Calculated properties

a-Y<sub>2</sub>Si<sub>2</sub>O<sub>7</sub>, one Kr atom, at one cell's bottleneck, in a ring of 4 Y, 3 Si and 7 O atoms, centred 0.24 Å from the nearest atom of the undisturbed glass, closest contact Kr to O 2.57 Å by transition-state theory on r²SCAN+rVV10 (remark: not checked against measurements; a learned potential made the glass; bonds of the glass change; a lower path may be missing; uncertain by an order of magnitude or more; a real film may be far more permeable) -> log10 of the permeability in mol/(m s Pa) (that cell's, dilute gas, 25 °C) -91.0, log10 of the permeability in mol/(m s Pa) (that cell's, dilute gas, 200 °C) -62.7, log10 of the permeability in mol/(m s Pa) (that cell's, dilute gas, 400 °C) -48.4, log10 of the permeability in mol/(m s Pa) (that cell's, dilute gas, 900 °C) -33.8